DFT results

[optB88-vdW//rev-vdW-DF2] the reaction Pt(MeCp)(CH3)2* → Pt(MeCp)(CH3)* + CH3* on Pt(111) (remark: this method puts whole depositions too far uphill): energy of reaction with all species adsorbed separately = -0.26 eV
[RPBE//rev-vdW-DF2] SiH₂N(CH₃)₂* dissociation to N(CH₃)₂* + SiH₂* on CoSi₂(111)-Si (remark: not checked against measurements): energy of reaction with all species adsorbed separately = 0.35 eV
[RPBE//rev-vdW-DF2] CH₂CH(a) → CH₂(a) + CH(a) on the ruthenium (101̄5) surface (remark: not checked against measurements): energy of reaction with all species adsorbed separately = -0.45 eV
[rev-vdW-DF2] splitting of chemisorbed SiFCH₃ into adsorbed SiCH₃ and a fluorine adatom on Si-terminated MoSi₂(112) with the tetragonal structure (remark: not checked against measurements; the surface itself rearranges): energy of reaction with all species adsorbed separately = -0.31 eV
[HSE06-D3(BJ)//r²SCAN+rVV10] a-HfO₂ (6.7 OH/nm²), reaction O-H* + Hf(NMe2)4 → O-Hf(NMe2)3* + HNMe2 (Hf(NMe2)4 = tetrakis(dimethylamido)hafnium) at a full inhibitor layer of 2,2,6,6-tetramethyl-3,5-heptanedione (enol) (bound by Hthd + OH* → C11H19O2* + H2O; 1.7 per nm²), 1.19 nm² cell (remark: not checked against measurements; a surface atom is drawn up, over an unknown barrier; one patch of a glass that a learned potential made): reaction energy with the products still adsorbed, referenced to the separated reactants = 0.46 eV, E(separated products) − E(separated reactants) = 0.26 eV
[rev-vdW-DF2] reaction Mo(CH2CHCH2)Cp(CO)2* → Mo(CH2CHCH2)(CO)2* + (Cp)* on Mo(321) (remark: this method puts whole depositions too far uphill): energy of reaction with all species adsorbed separately = -1.44 eV
[r²SCAN+rVV10] TiN(111), with a full layer of O in the places of the next N, and H on one O in three, carrying the product of Mo(CO)6 → Mo(CO)5* + CO, reaction Mo(CO)5* + H2 → MoH(CO)5* + H* (with that H on an atom that held the fragment), 0.93 nm² cell (remark: not checked against measurements; other bonds change too; the precursor's own reaction is doubtful): reaction energy with the products still adsorbed, referenced to the separated reactants = 0.55 eV
[optB88-vdW//rev-vdW-DF2] SiBr₃CH₃(ads) → SiBr₃(ads) + CH₃(ads) on C54-phase TiSi₂(111) with Si termination (remark: not checked against measurements): energy of reaction with all species adsorbed separately = -0.24 eV
[r²SCAN+rVV10//rev-vdW-DF2] the reaction AlH(CH3)2* + NiCl2* → AlH(CH3)2Cl* + NiCl* on Al/Ni-terminated NiAl(110) (remark: this method puts whole depositions too far uphill): energy of reaction with all species adsorbed separately = 0.81 eV
[HSE06-D3(BJ)//r²SCAN+rVV10 with a ωB97M-V cluster correction] otherwise H-passivated Si(110) surface, reaction F* + H* → HF(g) (recombinative desorption) at two bonded surface atoms (Si-F and Ge-H), 1.25 nm² cell (remark: not checked against measurements): reaction energy to the separated products = 2.90 eV, reaction energy (to the adsorbed products, before desorption) = 2.63 eV, desorption energy of the gaseous byproduct = 0.27 eV
[optB88-vdW//r²SCAN+rVV10] a-Si₃N₄ with 4.3 NH₂/nm² and 4.3 NH/nm², reaction Mo(C6H6)2 → Mo(C6H6)* + C6H6 at a full inhibitor layer of acetic acid (bound by AcOH + NH2* → C2H3O2* + NH3; 4.3 per nm²), 1.16 nm² cell (remark: not checked against measurements; a structure isn't fully relaxed; its edge-sharing tetrahedra may be unusually reactive; one patch of a glass that a learned potential made; the slab has a lower form): E(separated products) − E(separated reactants) = 1.07 eV
[rev-vdW-DF2//r²SCAN+rVV10] a-SiO₂ (4.1 OH/nm²), reaction O-[C6H15Si]* + Hf(NMe2)4 → O-Hf(NMe2)3* + [C6H15Si]NMe2 (Hf(NMe2)4 = tetrakis(dimethylamido)hafnium) at a full inhibitor layer of butyl(dimethylamino)dimethylsilane (bound by SiMe2(nBu)(NMe2) + H* → SiC6H15* + C2H7N; 2.1 per nm²), 1.45 nm² cell (remark: not checked against measurements; one patch of a glass that a learned potential made; the separated products may be too high; the slab has a lower form): E(separated products) − E(separated reactants) = 0.36 eV
[r²SCAN+rVV10] bare W(110) slab, reaction MoF6 → MoF5* + F* at a full inhibitor layer of 3-hexyne (bound by hexyne → C6H9* + ½ H2; 3.4 per nm²), 1.48 nm² cell (remark: not checked against measurements; a product has no bond to the surface, and might desorb): reaction energy with the products still adsorbed, referenced to the separated reactants = -1.49 eV
[PBE0-D3(BJ) on r²SCAN+rVV10 geometries] amorphous SiCN:H dielectric whose H atomic fraction is 21% (represented by Si₄₆N₃₂C₂₆H₂₈), reaction Si-N + HF → Si-F + H-N of one molecule with one Si-N bond, at one 1.73 Å bond picked as typical, with the attacked Si bonded to 2 N and 2 C, and the leaving N to 3 Si at angles of 121° and 122° to the bond (remark: the same calculation in r2SCAN+rVV10 missed its lab check on reaction energies; the glass is a bond-switching model; this glass's gap and easiest reactions may be those of defects; the attacked bond doesn't fully break): ΔE_rxn (vs. free molecule + empty glass, negative = favourable) = 0.86 eV
[optB88-vdW//rev-vdW-DF2] the reaction CNH* → NH* + C* on Ni-terminated δ-Ni2Si(100) (axes b < a < c) (remark: not checked against measurements): energy of reaction with all species adsorbed separately = 0.83 eV
[r²SCAN+rVV10//rev-vdW-DF2] CCHCHCC* dissociation to CHCHC* + C2* on RuAl(100)-Al (remark: not checked against measurements): energy of reaction with all species adsorbed separately = 0.52 eV
[rev-vdW-DF2] CH₂NCH₂(ads) → CH₂NCH(ads) + H(ads) on the Cu(111) surface (remark: not checked against measurements): energy of reaction with all species adsorbed separately = 0.62 eV
[optB88-vdW//rev-vdW-DF2] CH₃O(ads) → CH₃(ads) + O(ads) on Al₃Sc(111) with mixed Al/Sc termination (remark: not checked against measurements): energy of reaction with all species adsorbed separately = -1.40 eV
[rev-vdW-DF2 on r²SCAN+rVV10 geometries] Si-rich hydrogenated amorphous silicon nitride (a-SiN:H, 13 at.% H, Si₅₂N₅₆H₁₆ supercell), reaction Si-N + H2 → Si-H + H-N of one molecule with one Si-N bond, at one 1.79 Å bond picked for a low transition state, with the attacked Si bonded to 2 N and 2 Si, and the leaving N to 3 Si at angles of 112° and 115° to the bond (remark: the same calculation in r2SCAN+rVV10 missed its lab check on reaction energies; the glass is a bond-switching model; the attacked bond doesn't fully break): ΔE_rxn (vs. free molecule + empty glass, negative = favourable) = 0.75 eV
[r²SCAN+rVV10//rev-vdW-DF2] reaction Al(CH3)(Cp)* → Al(Cp)* + CH3* on Al/Ir-terminated IrAl(110) (remark: this method puts whole depositions too far uphill): energy of reaction with all species adsorbed separately = 0.64 eV
[rev-vdW-DF2] the reaction AlFI2* → AlI2* + F* on Al-terminated Al3Ti(110) (remark: this method puts whole depositions too far uphill): energy of reaction with all species adsorbed separately = 0.35 eV
[RPBE//rev-vdW-DF2] dissociation of SiH₂N(C(CH₃)(NCH(CH₃)₂))(CH(CH₃)₂)* into SiHN(C(CH₃)(NCH(CH₃)₂))(CH(CH₃)₂)* and H* on Ni/Si-terminated NiSi(111) (remark: not checked against measurements; the surface itself rearranges): energy of reaction with all species adsorbed separately = -0.60 eV
[HSE06-D3(BJ)//r²SCAN+rVV10] clean Si(001)-2×1, reaction As (adatom) + Si (top layer) → As (top layer) + Si (adatom) (an adatom's exchange into the top layer), 2.36 nm² cell (remark: not checked against measurements; a bare dimer is flat rather than buckled in some state): reaction energy (ΔE_rxn) = -0.26 eV
[r²SCAN+rVV10] bare cubic TaN(100), distorted, reaction MoO2Cl2 → MoOCl2* + O*, 1.54 nm² cell (remark: not checked against measurements; a structure isn't fully relaxed; other bonds change too; the ideal slab's distortion is peculiar to this cell; the product is barely a minimum): reaction energy with the products still adsorbed, referenced to the separated reactants = -5.43 eV
[rev-vdW-DF2//r²SCAN+rVV10] wurtzite CoO(0001) with 5.7 bridging OH per nm² (a model of native cobalt oxide), reaction O-H* + Hf(NMe2)4 → O-Hf(NMe2)3* + HNMe2 (Hf(NMe2)4 = tetrakis(dimethylamido)hafnium) at a full inhibitor layer of aniline (bound by aniline + OH* → C6H6N* + H2O; 3.6 per nm²), 1.40 nm² cell (remark: not checked against measurements; a product has no bond to the surface, and might desorb; a surface atom is drawn up, over an unknown barrier; this method nearly closes the oxide's gap): reaction energy with the products still adsorbed, referenced to the separated reactants = -0.59 eV, E(separated products) − E(separated reactants) = -0.33 eV
[HSE06-D3(BJ)//r²SCAN+rVV10] bare Si(100), with buckled dimers (p(2×2)), etch step CH3F(g) → CH3 (on 1 Si) + F (on 1 Si) (CH3F breaking its C-F bond), 1.18 nm² cell (remark: not checked against measurements; its electronic state is in doubt): reaction energy relative to the separated reactants, at the most favorable site found = -3.73 eV
[rev-vdW-DF2] elementary step CH₂CHCH₂* + O* → CH₂CHCH* + OH* on Ir(111) (remark: not checked against measurements): energy of reaction with all species adsorbed separately = 0.15 eV
[optB88-vdW//rev-vdW-DF2] splitting of chemisorbed SiBr₂I₂ into adsorbed SiBrI₂ and a bromine adatom on Si-terminated WSi₂(112) with the tetragonal structure (remark: not checked against measurements; an adsorbate has partly split; a pose with a barely broken bond is lower): energy of reaction with all species adsorbed separately = -1.05 eV
[HSE06-D3(BJ)//r²SCAN+rVV10] adsorbate-free Ge(001)-(2×1), reaction SiH3CH3(g) → SiH2CH3* + H* (dissociative adsorption; SiH2CH3 goes to the Ga atom and H to the Ge atom) at the two atoms of one dimer (bare Ge and bare Ga), 2.56 nm² cell (remark: not checked against measurements; one fragment hasn't reached its own site; other bonds change too): energy of the product relative to the separated reactants = -0.14 eV
[r²SCAN+rVV10//rev-vdW-DF2] cyclo[CCH(O)CH₂CH₂CCHCH₂CH₂]* + * → cyclo[CCH(O)CH₂CH₂CCHCH₂CH]* + H* over Rh(211) (remark: not checked against measurements; the slab's lower magnetic state isn't used): energy of reaction with all species adsorbed separately = -0.56 eV
[r²SCAN on r²SCAN+rVV10 geometries] amorphous SiCN:H dielectric whose H atomic fraction is 39% (represented by Si₃₆N₂₂C₂₈H₅₄), reaction Si-CH3 + NH3 → Si-NH2 + CH4 of one molecule with one Si-CH3 bond, mean over 3 typical bonds (remark: the same calculation in r2SCAN+rVV10 missed its lab check on reaction energies; the glass is a bond-switching model): reaction energy ΔE (from the isolated molecule and bare glass, byproduct released as gas, negative if favorable) = -0.81 eV
[optB88-vdW//rev-vdW-DF2] dissociation of adsorbed SiHF₃ into adsorbed SiHF₂ and an adsorbed F atom on Si-terminated IrSi(011) (axes b < a < c) (remark: not checked against measurements): energy of reaction with all species adsorbed separately = -1.29 eV